Computed values

| Compound | Space group | System | Functional | Remark | Result | observed |
|---|---|---|---|---|---|---|
| BrO6PtRb | P312, #149 | - | hybrid DFT (HSE06) | - | theoretical smallest direct gap 3.082 eV | - |
| ordered WReTe0.5S0.5Se3 | Pm, #6 | - | rev-vdW-DF2 | - | volume 21.2 Å³ per atom | - |
| MnO3Pt | R-3, #148 | - | DFT (PBEsol) | - | volume 11.1 Å³ per atom | - |
| Al3NPAs | Imm2 | - | PET-OMat-S (machine-learned potential) | without LO-TO splitting | highest zone-center phonon frequency 503 cm⁻¹ | - |
| CoGaNi2 | P4/mmm, #123 | - | DFT-LDA | - | volume 10.6 Å³ per atom | - |
| CdCo2P2 | I4/mmm, #139 | - | vdW-DF3-opt2 | - | density of states within about 0.2 eV of the Fermi level 0.634 states/eV per atom | - |
| thortveitite (Sc2Si2O7) | C2/m | +0.5% uniaxial strain along [001] | B1WC | - | theoretical band gap 6.11 eV | - |
| ordered TiGe0.5Si1.5 | C2, #5 | - | SG4 | doubtful: it includes the strain energy of another functional's geometry | formation energy -0.69 eV per atom | - |
| Ca5Ga | P4/mmm, #123 | - | DFT (r2SCAN) | - | volume 36.4 Å³ per atom | - |
| silicon | Ia-3, #206 | - | modified Tersoff (force field) | without LO-TO splitting | highest zone-center phonon frequency 517 cm⁻¹ | Si (diamond, Fd-3m): highest zone-centre phonon = 520.2 cm⁻¹ (single crystal, 298 K, Raman scattering) |
| ZrTiAl2 | P4/mmm | - | DFT (PBEsol) | - | density of states within about 0.4 eV of the Fermi level 0.806 states/eV per atom; highest zone-centre vibration of the computed cell 314.4 cm⁻¹ | - |
| chalcopyrite silver gallium selenide | I-42d, #122 | - | LAK | - | formation energy -0.60 eV per atom | formation enthalpy = -239.4 kJ/mol, or -0.6203 eV/atom (298 K, EMF) |